First-principles data

Crystal; Symmetry; System; Theory; Result
Ta2NbW8; No. 12; at 1.5 GPa; DFT (PBEsol); volume per atom 16.1 Å^3/atom
Ru2PtAl3; No. 123; -; mBEEF; calculated Eg 0.00 eV